{"formula": "CaY2InS", "sg": "P4/mmm", "xc": "SevenNet-0 (machine-learned potential)", "remark": "without LO-TO splitting", "top optical phonon [cm-1]": 366}
{"formula": "ordered Hg0.25Zn0.75S", "sg": "#215", "xc": "r2SCAN meta-GGA", "remark": "doubtful", "mean lattice thermal conductivity at 300 K with a single isotope of each element [W/(m K)]": 4.389}
{"formula": "CaZnSe2", "sg": "#166", "xc": "DFT (PBEsol)", "energy of formation [eV/atom]": -1.17}
{"formula": "zinc blende cadmium sulphide", "sg": "#216", "case": "+1% biaxial strain in the (110) plane", "experimental value": "unstrained CdS (sphalerite, F-43m): band gap = 2.42 eV (298 K)", "xc": "DD-PBE0", "calculated band gap [eV]": 2.02}